First-principles data

With r2SCAN+U, we obtain for Cr1 F6 Sn1 Zn1 in Cc an elastic constant (C11) of 50.8 GPa, an elastic constant (C12) of 22.2 GPa, an elastic constant (C13) of 19.3 GPa, an elastic constant (C22) of 37.8 GPa, an elastic constant (C23) of 16.1 GPa and an elastic constant (C33) of 31.2 GPa.

Calculations on Co2 Nb2 Ta1 Zr1 in Fmm2 with r²SCAN yield an elastic constant (C44) of 41.5 GPa, an elastic constant (C55) of 53.6 GPa and an elastic constant (C66) of 52.5 GPa.

With r2SCAN+rVV10, we obtain for Hf1 S6 Zr2 in C2/m an elastic constant (C11) of 38.2 GPa, an elastic constant (C12) of 15.4 GPa, an elastic constant (C13) of 28.9 GPa, an elastic constant (C22) of 146 GPa, an elastic constant (C23) of 21.5 GPa and an elastic constant (C33) of 103 GPa.

With r²SCAN, we obtain for Ba3 Ga2 Si2 in Immm an elastic constant (C11) of 91.2 GPa, an elastic constant (C12) of 14.9 GPa, an elastic constant (C13) of 17.6 GPa, an elastic constant (C22) of 73.8 GPa, an elastic constant (C23) of 24.5 GPa and an elastic constant (C33) of 63.4 GPa.

With r²SCAN, we obtain for As2 Pd1 Zr6 in P$\bar{6}$2m an elastic constant (C11) of 215 GPa, an elastic constant (C12) of 86.8 GPa, an elastic constant (C13) of 94.5 GPa, an elastic constant (C33) of 186 GPa and an elastic constant (C44) of 77.9 GPa.

With r²SCAN, we obtain for Fe1 Ru1 Y1 in Imma an elastic constant (C11) of 171 GPa, an elastic constant (C12) of 93.5 GPa, an elastic constant (C13) of 107 GPa, an elastic constant (C22) of 213 GPa, an elastic constant (C23) of 117 GPa and an elastic constant (C33) of 164 GPa.

With r²SCAN, we obtain for Mg1 Ru5 Sc4 in P4/mmm an elastic constant (C11) of 231 GPa, an elastic constant (C12) of 104 GPa, an elastic constant (C13) of 104 GPa, an elastic constant (C33) of 224 GPa, an elastic constant (C44) of 50.2 GPa and an elastic constant (C66) of 45.3 GPa.

With r2SCAN+rVV10, we obtain for Au2 F8 Ru1 in P$\bar{1}$ an elastic constant (C11) of 74.7 GPa, an elastic constant (C12) of 21.5 GPa, an elastic constant (C13) of 13.6 GPa, an elastic constant (C22) of 55.2 GPa, an elastic constant (C23) of 20.0 GPa and an elastic constant (C33) of 37.0 GPa.

Calculations on Ag1 In5 S8 in P$\bar{4}$2m with r2SCAN+rVV10 yield an elastic constant (C11) of 51.3 GPa, an elastic constant (C12) of 38.0 GPa, an elastic constant (C13) of 25.3 GPa, an elastic constant (C33) of 39.9 GPa, an elastic constant (C44) of 18.9 GPa and an elastic constant (C66) of 32.9 GPa.

Calculations on Fe2AsTe3 in Pm with r²SCAN yield an elastic constant (C44) of 59.6 GPa, an elastic constant (C55) of 91.4 GPa, an elastic constant (C66) of 75.5 GPa, an elastic constant (C15) of -1.7 GPa, an elastic constant (C25) of 4.4 GPa and an elastic constant (C35) of -9.6 GPa.

With r²SCAN, we obtain for Hf2 Sc1 Zr1 in Imm2 an elastic constant (C11) of 174 GPa, an elastic constant (C12) of 55.3 GPa, an elastic constant (C13) of 49.7 GPa, an elastic constant (C22) of 170 GPa, an elastic constant (C23) of 52.3 GPa and an elastic constant (C33) of 174 GPa.

Calculations on Zr10CrSb5 in I422 with r²SCAN yield an elastic constant (C11) of 218 GPa, an elastic constant (C12) of 89.7 GPa, an elastic constant (C13) of 61.1 GPa, an elastic constant (C33) of 184 GPa, an elastic constant (C44) of 41.5 GPa and an elastic constant (C66) of 78.7 GPa.

With r²SCAN, we obtain for Bi1 N2 Th2 in I4/mmm an elastic constant (C11) of 154 GPa, an elastic constant (C12) of 66.1 GPa, an elastic constant (C13) of 38.9 GPa, an elastic constant (C33) of 97.3 GPa, an elastic constant (C44) of 21.5 GPa and an elastic constant (C66) of 80.2 GPa.

With r2SCAN+rVV10, we obtain for Y4Te3 in I-43d an elastic constant (C11) of 157 GPa, an elastic constant (C12) of 32.2 GPa and an elastic constant (C44) of 26.3 GPa.

With r²SCAN, we obtain for Ag1 B3 Ba1 S6 in Cc an elastic constant (C11) of 64.6 GPa, an elastic constant (C12) of 29.3 GPa, an elastic constant (C13) of 19.5 GPa, an elastic constant (C22) of 68.6 GPa, an elastic constant (C23) of 17.3 GPa and an elastic constant (C33) of 21.2 GPa.

Calculations on Fe1 La1 Mg1 O6 Sn1 in Pc with r2SCAN+U yield an elastic constant (C46) of 1.6 GPa.